Computed values

According to PBE0-D3(BJ)//ωB97X-D3(BJ), the exit-channel complex of the protolysis InCl₂F(g) + HCl(g) → InCl₃(g) + HF(g) (singlet) (remark: not checked against measurements) has an enthalpy minus the summed enthalpies of the isolated reactants, all at 298 K of -96.0 kJ mol⁻¹.

According to HSE06, Al_Si-F_O in zircon-type HfSiO₄ (charge -1, spin 1/2, about Cs symmetry, nucleus: Si with 4 O at 1.60 to 1.63 Å, 3.64 Å from the atom with the most spin, mean of 2 alike) (remark: this charge is never the stable one; the isotropic part lacks core polarization) has a ²⁹Si principal hyperfine coupling constant (smallest in magnitude) of -0.15 MHz, a ²⁹Si hyperfine parameter A2 (principal values ordered by magnitude) of 0.61 MHz and a silicon-29 hyperfine interaction along the principal axis of strongest coupling of -2.78 MHz.

According to LAK on r2SCAN geometries, cubic BN (F-43m) with Zn/(Zn+B) = 1.56% (1.3×10²¹ cm⁻³) (periodic array of neutral dopants, at the undoped r2SCAN lattice, no spin-orbit coupling) (remark: not checked against measurements; its carriers are neither clearly free nor bound) has a magnetic moment per impurity atom of 0.99 μB, a local magnetization on Zn of 0.14 μB and a magnetic moment on the atoms neighboring Zn of 0.40 μB.

At the PBEsol on r2SCAN+rVV10 geometries level, a free-standing brookite TiO₂(010) slab with 6 cation layers (indexed on a 9.2 × 5.4 × 5.1 Å cell, with 2 HF taken up on each face per 47 Å² cell) (remark: not checked against measurements; these methods wrongly put other TiO2 phases below rutile) shows an energy relative to bulk rutile (P42/mnm) and isolated HF at 0 K of -43.5 meV per cation and a relative energy of the corresponding bulk phase (bulk rutile, P42/mnm, taken as zero) of -41.9 meV per cation.

According to optB88-vdW//rev-vdW-DF2, the reaction Mo(CO)6* + O* → Mo(CO)5* + CO2* on Mo(321) precovered with 10.8 O per nm² (1.67 nm² cell) (remark: the same calculation in rev-vdW-DF2 missed its lab check on clean surfaces' barriers; an adsorbed state may be short-lived; the barrier may be too high, as the path starts above the reactants' lowest state) has an Ea relative to separately adsorbed reactants of 3.96 eV.

According to DD-RSH-CAM, the point defect Ir_Zn in ZnO (remark: spin-orbit coupling matters here, and is left out; less sure for a partly filled d or f shell; the host's gap may be too wide) has a (+1/+2) charge transition level below the CBM of 1.60 eV and a (0/+1) charge transition level below the CBM of 0.82 eV.

According to rev-vdW-DF2 on r2SCAN+rVV10 geometries, one Cl atom on free-standing graphene with one N_4V_2 centre (a divacancy whose 4 rim atoms are N) (remark: r2SCAN+rVV10 missed the one such barrier measured; a lower site may be missing; the atom probably desorbs more easily than it passes; partly strain, at r2SCAN+rVV10's lattice constant) has an activation barrier for migration from the landing site through the 2D layer of 2.69 eV.

At the ωB97M-V/C-PCM//B3LYP-D4 level, the reaction in water in which HF and H₃O⁺ jointly split the Nb–N bond of a NbO(OH)₂-NHNbO(OH)₂ cluster mimicking an oxidized niobium nitride surface (3 further explicit waters, etchant at 1 mol/L, its parts already together, a path on which the metal first binds the new group) (remark: this method missed its lab check; includes the metal's uptake of water; the metal may hold too few waters; forms with a further bridge, which can be much lower, were left out) shows a ΔG(separated reactants → reactant complex) at 25 °C of -110.3 kJ mol⁻¹, a ΔG‡(TS1) vs. separated reactants (Nb–F formation + H transfer, 25 °C) of -96.2 kJ mol⁻¹, a free energy at 25 °C of the intermediate with the bond unbroken and a new non-aqua ligand on the metal centre, relative to the isolated reactants of -162.3 kJ mol⁻¹, a relative free energy of TS2 at 25 °C (Nb-N cleavage, separated reactants taken as zero) of -132.5 kJ mol⁻¹ and a Gibbs free energy change from the separated reactants to the product complex at 25 °C of -229.8 kJ mol⁻¹.

At the r2SCAN ΔSCF on HSE06 geometries level, an Al atom (bonded to 3 O at 1.81 to 1.96 Å and 1 Al at 2.66 Å; 1.3 Å from the defect's centre; 4.6 Å into the amorphous Al2O3 from the interface) at an O vacancy (charge 0; 3.8 Å into the amorphous Al2O3 from the interface) in a stack of Al₂O₃ layer on the (001) surface of silicon (remark: atoms' shifts narrowly missed their lab check; one small model of the interface; includes a wider rearrangement of the stack; the frozen core made Al's shifts 12% off in test molecules) shows a ΔBE (Al 2p, same atom, with defect minus without) of -0.67 eV.

At the r2SCAN on HSE06 geometries level, F_N-Zn_Ga in GaN (charge 0, spin 1/2, about C1 symmetry, nucleus: N with 4 Ga at 1.94 to 1.96 Å, 1.96 Å from the atom with the most spin, the lower in isotropic coupling's size of 2 such) (remark: this charge is never the stable one; in a test radical the isotropic part was over 25% off the all-electron value) shows an a_iso(¹⁴N) of 28.0 MHz and a nitrogen-14 anisotropic hyperfine parameter (A∥ − a)/2 of 2.68 MHz.

According to r2SCAN+rVV10, α-In₂Se₃-type GaInS₃ QL, atomic order S-Ga-S-In-S (bottom first) (relaxed from a polar start, fourfold metal below and sixfold above) has an in-plane lattice constant of 3.748 Å.

According to rev-vdW-DF2, NO on P's site in free-standing monolayer phosphorene has a stable defect charge q (EF = midgap) of 0.00 e.

At the RPBE//rev-vdW-DF2 level, *CH₃C(CH)O → *CH₃CCH + *O on the Co/Si-terminated CoSi₂(110) facet shows an activation barrier relative to the adsorbed reactant of 0.59 eV.

At the HSE06 on r2SCAN+rVV10 geometries level, tetragonal (P42/nmc) HfO₂ co-doped with 12.5 at.% Y and 6.25 at.% Mo (cation basis) (stress-free, one quasi-random Hf26Y4Mo2O64 cell) (remark: the same calculation in r2SCAN+rVV10 missed its lab check; the tetragonal cell is distorted, and is tetragonal only on average) shows an E − E_Pca2_1 of -10.5 meV per formula unit.

According to ωB97M-V/SMD//B3LYP-D4, NH₄⁺-assisted Hf–O cleavage by aqueous HF₂⁻ in the Hf(OH)₃-OHf(OH)₃ model of HfO₂ (3 further explicit waters, etchant at 1 mol/L, its parts already together, a path on which the metal first binds the new group) (remark: this method missed its lab check; includes the metal's uptake of water; the metal may hold too few waters; forms with a further bridge, which can be much lower, were left out) has an electronic energy of the 1st intermediate (target bond intact, non-water ligand added to the metal) minus the sum of the electronic energies of the isolated reactants of -242.6 kJ mol⁻¹, an electronic energy of transition state 2, where the hafnium–fluorine bond forms, relative to infinitely separated reactants of -218.4 kJ mol⁻¹, a second-intermediate electronic energy (bond not yet cleaved, incoming non-water group coordinated to the metal, zero at infinitely separated reactants) of -267.4 kJ mol⁻¹, an E_elec(TS3, Hf–O cleavage) − ΣE_elec(isolated reactants) of -224.9 kJ mol⁻¹ and an E_elec(PC) rel. to isolated reactants of -244.1 kJ mol⁻¹.

According to HSE06+rVV10 on r2SCAN+rVV10 geometries, a lone indium (In) atom on free-standing pristine monolayer h-BN, lattice stretched 6% in both in-plane directions (remark: not checked against measurements) has a ΔE‡ for passage through the sheet, relative to the landing site of 6.37 eV.

According to RPBE//r2SCAN+rVV10, the reaction CCTBA → CO* + C11H10Co2O5* (dissociative adsorption) on bare Ta(110) (1.23 nm² cell) (remark: r2SCAN+rVV10 missed its lab check on barriers) has an Ea (relative to the adsorbed state) of 0.15 eV, a transition-state energy relative to the separated reactants of -5.15 eV and a reverse barrier height Eb,rev of 0.17 eV.

At the RPBE//rev-vdW-DF2 level, the reaction HI* → H* + I* on Ir(111) precovered with 1.9 (Cp) per nm² (1.61 nm² cell) (remark: not checked against measurements; the layer rearranges into a lower form than its reference; the layer has a lower arrangement that the search missed) shows an energy of reaction with all species adsorbed separately of -1.40 eV.

At the RPBE//rev-vdW-DF2 level, scission of surface-bound CCHCHCHC into surface-bound CHCHC and CHC on Rh(211) predosed with O to 5.6 atoms/nm² (1.07 nm² cell) (remark: not checked against measurements; the layer rearranges into a higher form than its reference, and a lower one may exist; the search may have missed a lower arrangement of the layer) shows an energy of reaction with all species adsorbed separately of 0.57 eV.

At the PBEsol level, Rh_Nb at the 1/2⟨111⟩ screw dislocation in Nb (Im-3m, cubic) (Burgers vector 1/2⟨111⟩, line along ⟨111⟩, one defect per 8.5 Å of line) (remark: the same calculation in r2SCAN missed its lab check in other metals; only the best place tried, as it's hardly bound or is repelled) shows a dislocation binding energy Eb (Eb > 0 means attraction) of -0.08 eV.

At the CCSD(T)//ωB97X-D3(BJ) level, the gas-phase dissociative electron attachment e⁻ + BMe2(NEt2) → BMe2 + NEt2⁻ (remark: not checked against measurements) shows a 0 K thermochemical threshold energy of 4.60 eV.

According to optB88-vdW//rev-vdW-DF2, the reaction Ni(Me-amd)2(g) + 4 SiH3Cl(g) → NiSi2(s) + 2 CH3NC(CH3)NCH2(g) + 2 SiCl2(g) + 7 H2(g) (Me-amd: N,N'-dimethylacetamidinate) (remark: this method missed its lab check, putting depositions too far uphill) has a ΔE_rxn (electronic) of 3.37 eV, a ΔrG at 200 °C, pi = 1 bar for every gas of -0.79 eV, a ΔrG at 300 °C, pi = 1 bar for every gas of -1.53 eV and a ΔrG at 400 °C, pi = 1 bar for every gas of -2.28 eV.

According to HSE06 on r2SCAN geometries, an O atom (neighbours Ga at 1.86 Å (which has 4 O), Zn at 1.97 Å (4 O), In at 2.19 Å (5 O), In at 2.35 Å (6 O); 3.06 Å from the defect) at an O vacancy with one H 2.4 Å away (charge 0; as H on metal; the missing O was bonded to 2 In, 1 Ga and 1 Zn; the metals nearest to the vacant site are In at 2.0 Å, In at 2.0 Å, In at 2.6 Å, In at 3.3 Å and Ga at 3.5 Å) in amorphous In-Ga-Zn oxide (In:Ga:Zn = 5:1:3) (remark: a learned potential made the glass; the structure isn't a minimum in HSE06; it may ionize in a larger cell; this form is never the stable one in HSE06) has an integrated s spin density within the atom's PAW sphere of 0.005 electrons and a p-projected spin density integrated over the atomic PAW sphere of 0.040 electrons.

At the HSE06-D3(BJ) on r2SCAN+rVV10 geometries level, one H atom on free-standing monolayer h-BN with a Stone–Wales defect (the relaxed defect's two sides differ, and one is called the upper, where it lands from below) (remark: the atom heals the defect) shows a M_tot (spin) of 1 μB and a calculated band gap at Γ for a periodic sheet of 72 atoms of 2.06 eV.